H-covered Ge(100)-p(2×1) with all dimers doubly occupied (one H per dimer Ge), O atom (in Cl2MoO2; bonded to Mo, and to Ge of the surface) of reacted MoO2Cl2 (inserted into a surface Ge-Ge bond), coverage 0.78 per nm² | r2SCAN on r2SCAN+rVV10 geometries (remark: other products may be lower) | ground-state Bader charge of O -1.09 e
OH-terminated m-HfO$_{2}$($\bar{1}$11) (terminal OH: 2.3 nm⁻², bridging OH: 2.3 nm⁻²), O atom (in C4H11O3Si; bonded to H and Si) of the adsorbed product of the step O-Si(OEt)3* + H2O → O-Si(OH)(OEt)2* + EtOH (earlier: Si(OEt)4 binds at O-H and loses OEt as EtOH), coverage 0.76 per nm² | r2SCAN on r2SCAN+rVV10 geometries (remark: the product may have lower forms) | ground-state Bader charge of O -1.44 e | Bader charge of O with the core hole (hole charge included) -0.84 e | screening electrons gained by the adsorbate with the core hole (Bader count, which overstates charge transfer) 0.16